With GW (G₀W₀@r2SCAN), we obtain for Cu₂ScGaO₄ (P3̄m1) a theoretical least direct gap of 3.50 eV, a theoretical band gap with spin-orbit coupling of 2.54 eV and a theoretical least direct gap with spin-orbit coupling of 3.45 eV.
Calculations on Sc₂RhIrGa₄ (Amm2) with r2SCAN yield a field gradient Vzz (Ir) of 12.4 ×10²¹ V/m², a field gradient's asymmetry (Ir) of 0.51, a quadrupole coupling size (Ir) of 245 MHz and a highest NQR line (Ir) of 128 MHz.
With r2SCAN, we obtain for YMn2C2 (Fddd) a Curie Weiss temperature of -106 K.
With r2SCAN, we obtain for Ba₆IrAu₂ (Pnnm) a quadrupole coupling size (Au) of 73.9 MHz and a highest NQR line (Au) of 36.9 MHz.
With r2SCAN with spin–orbit coupling, we obtain for Ba₂YGeS₅ (Cmc2₁) (remark: The undoped crystal's own electrons and holes change the coefficient by 10 μV/K or more up to 10²¹ per cm³ at 300 K, up to 10²¹ at 600 K and up to 10²¹ at 900 K, and the second set's often at heavier doping and lower temperature too. Those values, of which some even have their sign reversed, hang on the overlap, and on giving electrons and holes the same relaxation time. r2SCAN can close a real gap) a undoped Seebeck coefficient (300 K) of 0 μV/K.
Calculations on MgGeP₂(001) on an AlInAs₂(001) [zincblende (100)] substrate with r2SCAN+rVV10 with dielectric-dependent hybrid r2SCAN band edges (remark: not checked against measurements) yield a conduction offset (film less substrate) of 0.14 eV.
With r2SCAN, we obtain for Ti2WFe (P4/mmm) a Neel temperature of 826 K, a mean field temperature of 1190 K, a Curie Weiss temperature of 1100 K and a magnon bandwidth of 510 meV.
Calculations on p-type transport in Sr₃SeS₂ (P3̄m1) with HSE06 with spin–orbit coupling yield a highest power factor over relaxation time (with a coefficient of at least 100 microvolt per K, 300 K) of 4.9 ×10¹⁰ W/(m K² s).